[r²SCAN] monoclinic RbBa2Sr2Ca2H5S4 in C2/m: net moment = 0.00 μB per atom
[r²SCAN] NdCo2Al in C2/m (remark: 4f moments left out): net moment = 0.00 μB per atom
[HSE06] Ga3Al5O12 in Imma: net moment = 0.00 μB per atom
[r²SCAN] monoclinic Sc2Zr3WN6 in C2/m: net moment = 0.00 μB per atom
[PBEsol] tetragonal La3BN3 in P4/mmm: net moment = 0.00 μB per atom
[r²SCAN] orthorhombic Cs2PdS in Cmcm: net moment = 0.00 μB per atom
[r²SCAN] trigonal PbAl2S3 in P-3m1: net moment = 0.00 μB per atom
[HSEsol] Ag16Mg7PdSi8Se32 in Cm: net moment = 0.00 μB per atom
[r2SCAN+rVV10] tetragonal KAl6O2N5 in P-4m2: net moment = 0.00 μB per atom
[r2SCAN+D4] triclinic LiGeSeS in P1: net moment = 0.00 μB per atom
[r2SCAN+rVV10] Sc4Cr5Re2O28 in P1: net moment = 0.00 μB per atom
[HSE06] trigonal Ba2SrSc2WO9 in P-3m1: net moment = 0.00 μB per atom
[r²SCAN] monoclinic GeSi2O6 in C2: net moment = 0.00 μB per atom
[r²SCAN] rhombohedral Y26Ni5Co9Si13I25 in R3 (remark: the magnetic order is undecided): net moment = 0.07 μB per atom
[r2SCAN+rVV10] orthorhombic CuO2 in Pnnm: net moment = 0.00 μB per atom
[r2SCAN+rVV10] triclinic KTl3MnV2TeO12 in P1: net moment = 0.00 μB per atom
[r2SCAN+rVV10] CsTh2Zr3N6 in P-3m1: net moment = 0.00 μB per atom
[r2SCAN+rVV10] trigonal LiSrCdAsS in P-3m1: net moment = 0.00 μB per atom
[r²SCAN] Sc2CS in R-3m: net moment = 0.00 μB per atom
[HSEsol] tetragonal ordered Sn0.25Ge0.625Si0.125 in I-4: net moment = 0.00 μB per atom
[r2SCAN+rVV10] monoclinic Ta11Pd20Hg8 in Cm: net moment = 0.00 μB per atom
[HSE06] orthorhombic Tl3InTiGeO10 in Pmn2_1: net moment = 0.00 μB per atom
[r2SCAN+U] triclinic AlMo7Si15PO48 in P1 (remark: the magnetic order is undecided): net moment = 0.08 μB per atom
[r2SCAN+rVV10] rhombohedral Nb4C3Sb2 in R-3m: net moment = 0.00 μB per atom